Formula & Symmetry & Case & Method & Remark & Result \\
\hline
Sb-doped wurtzite GaN with Sb on 4.17% of cation sites & - & fully relaxed, single Ga$_{46}$Sb$_{2}$N$_{48}$ SQS, single domain & LDA & not checked against measurements & elastic tensor component C$_{11}$ 341 GPa; elastic tensor component C$_{12}$ 133 GPa; elastic tensor component C$_{13}$ 101 GPa; elastic tensor component C$_{33}$ 372 GPa; elastic tensor component C$_{44}$ 89 GPa \\
a shorted capacitor of polar (Pca21) ZrO2 (001) between Ta-ended TaN(111) electrodes & - & 8 cation planes thick, rock-salt TaN strained to fit the film, abrupt single-domain model, polarization counted from cubic fluorite & TASK on r2SCAN+rVV10 geometries & the same calculation in r2SCAN+rVV10 missed its lab check; an electrode reconstructed; includes any change in the interface's bonding & ferroelectric modulation of the electron barrier height (polarisation away from minus towards the electrode) -0.66 eV \\
diplatinum silicide & #139 & cleavage along the (101) plane, cut between atomic planes 1.64 Å apart, with Pt outermost on both sides & r2SCAN & - & normal traction T$_{n}$ at rigid opening δ = 1.4 Å 10.5 GPa; normal traction T$_{n}$ at rigid opening δ = 1.9 Å 5.40 GPa; normal traction T$_{n}$ at rigid opening δ = 2.6 Å 2.00 GPa; normal traction T$_{n}$ at rigid opening δ = 3.6 Å 0.46 GPa \\
bare anatase TiO$_{2}$(101) slab & - & ordered monolayer of the phosphonic acid C12H27O3P (R-PO(OH)2 → RPO3H* + H*, R = dodecyl, H* on a surface anion), 5.17 molecules/nm², 2 per cell & BEEF-vdW on rev-vdW-DF2 geometries & not checked against measurements; protons moved, so the layer isn't quite the equation's product & per-molecule reaction energy ΔE$_{r}$ (from the uncoated surface and gaseous reactant, ΔE$_{r}$ < 0 favorable) -1.99 eV \\
BH2 adsorbed on Mo(110) precovered with 8.0 O per nm² & - & 1.12 nm² cell & RPBE//rev-vdW-DF2 & the same calculation in rev-vdW-DF2 missed its lab check on clean surfaces & formation energy referenced to gas-phase BH$_{3}$ and H$_{2}$ -1.26 eV; shift in adsorption energy vs. the clean surface (positive if weaker) 0.79 eV \\
reduced-density amorphous InGaZnO$_{4}$ (ρ = 4.75 g cm⁻³) & - & nearest metal to an H on metal at interstitial H (charge -1) & HSE06 ΔSCF on r2SCAN geometries & not checked against measurements; a learned potential made the glass; without the cell's charged background, about 0.2 eV higher per unit of positive charge; most sites include a lasting rearrangement of the glass; most sites probably have a lower form & Zn 2p BE shift vs. the defect-free film's Zn mean (average of 7 Zn sites) -0.24 eV; Zn 2p CLS (min. of 7 Zn sites, site BE minus average Zn BE in the defect-free film) -0.68 eV; Zn 2p BE shift vs. the defect-free film's Zn mean (highest of 7 sites occupied by Zn) 0.69 eV \\
gas-phase ion-pair formation e⁻ + PGMEA → CH3OCH2C(CH3)OC(O)CH3⁺ + H⁻ + e⁻ & - & parent molecule: 1-methoxy-2-propyl acetate & B2GP-PLYP-D3(BJ)//ωB97X-D3(BJ) & not checked against measurements & thermodynamic energy threshold E$_{thr}$ at 0 K 9.73 eV \\
interstitial H near the interface of amorphous HfO2 on amorphous SiO2 & - & 2.5 Å into the amorphous SiO2 from interface 2, bonded to 1 O at charge +1, bonded to 1 Si at charge -1 & HSE06 & one site in one model; includes a wider rearrangement of the stack; not converged with the cell's size; this method missed its lab check & ε(+1/-1) − E$_{VBM}$, a-HfO$_{2}$ 3.68 eV; CTL (+1/-1) depth below the a-HfO$_{2}$ CBM 1.88 eV; ε(+1/-1) − E$_{VBM}$, a-SiO$_{2}$ 4.17 eV; CTL (+1/-1) depth below the a-SiO$_{2}$ CBM 3.30 eV \\
cubic strontium titanate & - & Hf-for-Sr substitution, μ$_{i}$ = μ$_{i}$(pure element) for every species & r2SCAN with HSE06 band edges & not checked against measurements & formation energy ΔE$_{f}$ with the Fermi level at the center of the bandgap -1.66 eV; lowest-formation-energy charge state at midgap 2 e \\
MoO(NH$_{3}$) adsorbed on the Mo/N-terminated (001) surface of β-Mo$_{2}$N & - & - & rev-vdW-DF2 & - & net adsorbate charge (Bader partitioning of the electron density) -0.20 e; work function change upon adsorption at one adsorbate per 1.08 nm² -0.77 eV; highest harmonic wavenumber of the adsorbate 3423 cm-1 \\
cyclo[C(CCH)CCHCHCHCH]* → cyclo[C(C)CCHCHCHCH]* + CH* on the Ru(10$\bar{1}$5) surface & - & - & harmonic transition-state theory on RPBE//rev-vdW-DF2 & - & log10 of the forward rate constant in s⁻¹ at 200 °C 2.7; log10 of the forward rate constant in s⁻¹ at 300 °C 4.6; log10 of the forward rate constant in s⁻¹ at 400 °C 5.8; log10(k$_{rev}$/s⁻¹) at 300 °C, per site at unit coverages 1.3 \\
a parallel bilayer of H-MoTe2 midway between AbA BcB and AbA CaC stacking & - & under a vertical pressure of 2 GPa, sites lettered from the bottom, anions in capitals & HSE06-D3(BJ) on r2SCAN+rVV10 geometries & not checked against measurements; sensitive to the layer spacing, which this method didn't relax & ΔE (ΔH under pressure) vs. AbA BcB stacking 63.93 meV per unit cell \\
the aqueous conversion of [CoF3(OH)(H2O)2]⁻ (octahedral, singlet) to [CoF3(OH)]⁻ (tetrahedral, quintet) & - & balanced by liquid water & LC-ωPBE-D3(BJ)/SMD//B3LYP-D4 with no outer waters & not checked against measurements; a species may have a lower form & ΔG⦵ at 25 °C -45.8 kJ mol⁻¹ \\
hydroxylated monoclinic HfO2(001), with 7.6 bridging OH per nm² & - & reaction O-H* + AlMe2(OiPr) → O-AlMe(OiPr)* + CH4 (first ligand exchange), in-plane supercell area of 1.06 nm² & r2SCAN+rVV10 & - & change in zero-point energy from the adsorbed initial state to the transition state -0.09 eV; zero-point energy of the transition state relative to that of the isolated reactants -0.04 eV; ΔZPE_ads (pre-reaction state) 0.05 eV; ΔE$_{ZPE}$ of reaction, separated products minus separated reactants 0.03 eV \\
thermal ALD of TiAl on Al-terminated γ-TiAl(110) using sequential pulses of Ti(C$_{6}$H$_{6}$)$_{2}$, AlI$_{3}$ and H$_{2}$ & - & doses: 10 Pa for 2 s then 100 Pa for 10 s then 100 Pa for 10 s, with 5 s purges & a mean-field microkinetic model on r2SCAN+rVV10//rev-vdW-DF2 (worse than guessing on published processes) & this model missed its lab check; the model has no sink for the precursor's carbon, so any that stays limits growth; saturation is unsure, as dense layers rebuild the surface; the slab's lower magnetic state isn't used; no growth of TiAl, with solid TiC favoured; that may be false, as this functional puts deposition too far uphill; not yet steady & net Al loading per cycle at T = 300 °C -0.049 atoms/nm²; net Ti loading per cycle at T = 300 °C -0.049 atoms/nm² \\
oxygen vacancy with incorporated chlorine near the interface between amorphous Al$_{2}$O$_{3}$ and the amorphous InGaZnO$_{4}$ beneath it & - & within non-crystalline InGaZnO$_{4}$, 6.4 Å from interface no. 1 & TASK & one site in one model; one charge is only metastable; the glass itself may hold the carrier; includes a wider rearrangement of the stack; the same calculation in HSE06 missed its lab check & ε(+3/+2) − E$_{VBM}$, a-InGaZnO$_{4}$ -0.03 eV \\